## Mo2V2S3Se5 in Pm, Bi dopant on a vanadium site (site 2 of 2), substituted fraction x = 1/4
r2SCAN+D3(BJ) results
ΔE_sub: 4.89 eV

## La3Sc2Ge3 (lanthanum scandium germanide) in P63/mcm, Lu dopant on a Sc site, substituted fraction x = 1/8
PET-OMAD-S (machine-learned potential) results
ΔE_sub: -0.12 eV

## Hf2TiNbSi8 (hafnium titanium niobium silicide) in Pm, Sc dopant on a Hf site (site 1 of 2), substituted fraction x = 1/4
rev-vdW-DF2 results
remark: doubtful: it includes the strain energy of another functional's geometry
ΔE_sub: -0.14 eV

## Rb2MgCdF6 (rubidium magnesium cadmium fluoride) in P4/mmm, Br dopant on a F site (next to 2 Cd), substituted fraction x = 1/18
GGA-PBEsol results
ΔE_sub: 3.09 eV

## HgSe (mercury selenide) in P42/mnm, Li dopant on a Hg site, substituted fraction x = 1/16
r²SCAN results
ΔE_sub: -1.04 eV

## La6IrTe2 in P31m, Cl substituting for Te, 1 in 6
GGA-PBEsol results
ΔE_sub: 0.48 eV

## HfSeTe in P3m1, As substituting for Se (site 1 of 4), 1 in 16
PET-OMAD-S (machine-learned potential) results
remark: doubtful: it includes the strain energy of another functional's geometry
ΔE_sub: 1.79 eV

## Pb3HfZr2O9 (lead hafnium zirconium oxide) in P3m1, Bi dopant on a Pb site (site 3 of 3), substituted fraction x = 1/9
GGA-PBEsol results
ΔE_sub: 1.90 eV

## ZnAlNO in Pca21, As dopant on a N site, substituted fraction x = 1/8
GGA-PBEsol results
ΔE_sub: 3.72 eV

## Hf2Ti2S5Se3 in P3m1, Nb substituting for Hf (site 1 of 2), 1 in 8
GGA-PBEsol results
remark: doubtful: it includes the strain energy of another functional's geometry
ΔE_sub: 1.59 eV

## MgCdSSe in Pm, As dopant on a S site (next to 3 Cd and 1 Mg), substituted fraction x = 1/8
DFT-LDA results
remark: doubtful: it includes the strain energy of another functional's geometry
ΔE_sub: 2.69 eV

## WTiMo2S8 (tungsten titanium molybdenum sulfide) in Pmm2, Re dopant on a Mo site (site 2 of 2), substituted fraction x = 1/4
HSE06+D3(BJ) results
remark: doubtful: it includes the strain energy of another functional's geometry
ΔE_sub: 0.12 eV

## SrNbNO2 in P4mm, Y dopant on a Sr site, substituted fraction x = 1/8
r²SCAN results
ΔE_sub: -0.23 eV

## ilmenite-type MgSiO3, Ca dopant on a Mg site, substituted fraction x = 1/8
GGA-PBEsol results
ΔE_sub: 0.16 eV

## intermetallic Au2Cu2SnBi in I4mm, Ni dopant on an Au site (next to 1 Au, 4 Bi, 4 Cu and 1 Sn), substituted fraction x = 1/10
PET-OMat-S (machine-learned potential) results
ΔE_sub: 0.08 eV

## Si5C7 in Pmm2, P dopant on a Si site (site 4 of 5), substituted fraction x = 1/20
GGA-PBEsol results
ΔE_sub: 1.16 eV